Simulation summary

At the rVV10 level, 1T-niobium(IV) selenide shows a density of states within about 0.4 eV of the Fermi energy of 0.583 states/eV per atom.
At the PBEsol+SOC level, MnNi5 (No. 10) shows a density of states within about 0.4 eV of the Fermi energy of 1.334 states/eV per atom, a maximum site-projected spin moment of 3.180 Bohr magnetons and a max. abs. orbital moment on a single atom of 0.037 Bohr magnetons.
According to HISS, Mg2LaYPd2Si4 (No. 21) has a density of states within about 0.4 eV of the Fermi energy of 0.194 states/eV per atom, a highest phonon frequency at q = 0 for the cell used in the calculation of 465.2 cm^-1 and a mixing energy relative to MgLaPdSi2 and MgYPdSi2 in the I-4m2 structure of 9.854 meV atom⁻¹.
At the LDA (VWN) level, LuSc4 (No. 139) shows a density of states within about 0.4 eV of the Fermi energy of 1.718 states/eV per atom.